Computed values

At the HSE06@PBE level, a S substitutional on Cl (S_Cl) (next to 1 Mg and 2 Zn) in a sheet of Mg₂ZnCl₆ (1 in every 18 substituted) (remark: doubtful) shows an ionization energy of 8.29 eV.
According to PBEsol, a B substitutional on C (B_C) (next to 6 Ti) in trigonal TiVRuC (No. 164) (1 in every 8 substituted) has a substitution energy of 1.50 eV.
According to PBE, orthorhombic MoW₅ (No. 65) has a lattice constant a of 3.181 Å, a lattice constant b of 13.50 Å, a lattice constant c of 4.499 Å, a density of 17.45 g/cm³, a mean distance to the nearest neighbour of 2.754 Å and a shortest distance between two atoms of 2.753 Å.
At the PBEsol level, the (001) surface of Ni2Si (Pnma) (10.5 Å film) shows a density of states within about 0.2 eV of the Fermi level of 0.439 states/eV per atom.
According to PBE, a P substitutional on Si (P_Si) (site 4 of 9) in rhombohedral GeSi₉ (No. 160) (1 in every 27 substituted) has a lattice constant a of 3.876 Å, a lattice constant c of 47.39 Å, a mean distance from the doped site to its 4 nearest neighbours of 2.356 Å and a change in volume per atom of -0.854 %.
According to LDA, orthorhombic TaNbW₂Se₈ (No. 25) has a density of states within about 0.4 eV of the Fermi level of 0.381 states/eV per atom.
According to PBE, a neutral vacancy on the Li sublattice (V_Li) (next to 12 Li) in hexagonal Li₄Sr (No. 194) (30-atom host supercell) has a mean outward shift of the defect site's first shell of neighbours of -0.080 Å and a largest shift of a host atom of 0.317 Å.
At the PBEsol level, the (110) surface plane of rocksalt LiI (4.3 Å thick) shows an ionization energy of 5.96 eV. Experimentally, LiI (Fm-3m) has an ionisation energy of 7.3 eV (photoemission threshold).
According to PBE, a neutral vacancy on the N sublattice (V_N) (site 1 of 4) in monoclinic GeSi₂N₄ (No. 9) (28-atom host supercell) has a mean outward shift of the defect site's first shell of neighbours of -0.072 Å and a largest shift of a host atom of 0.349 Å.
At the PBEsol level, Cd substituting for Sb (site 1 of 2) in a sheet of GeSb2Te4 (1 in 8) shows a lattice constant a of 4.181 Å, a height between the outermost atoms of 10.91 Å, a mean distance from the doped site to its 6 nearest neighbours of 3.001 Å and a change in area per atom of -0.434 %.
At the LAK level, orthorhombic In₂TeS (No. 31) (remark: doubtful: it includes the strain energy of another functional's geometry) shows a formation energy of -0.54 eV/atom.
At the EAM (force field) level, the (001) surface plane of cubic Co (No. 227) (7.6 Å thick) shows a surface energy of 2.66 J/m2. Experiment gives Co (Fm-3m) a mean surface energy of 2.282 J/m² (high temperature, near melting point).